DFT results

We ran transition-state theory on optB88-vdW//r2SCAN+rVV10 (no better than guessing on published processes) on the initial uptake of tetrakis(ethylmethylamido)hafnium with no inhibitor on bare Pt(111) surface relative to amorphous SiO2 with 4.1 OH nm⁻² (precursor pressure at the surface 10 Pa) (remark: r2SCAN+rVV10 missed its lab check on sticking probabilities; first steps on ideal surfaces, not a film's selectivity; one patch of a glass that a learned potential made; the slab has a lower form; this approach missed its lab check on selectivity; uptake on Pt(111) may be too high; uptake on SiO2 may be too high) and found that its log10 of the uptake rate on Pt(111) over that on SiO2 (150 °C) is 0.0, its log10 of the uptake rate on Pt(111) over that on SiO2 (250 °C) is 0.0 and its log10 of the uptake rate on Pt(111) over that on SiO2 (350 °C) is 0.0.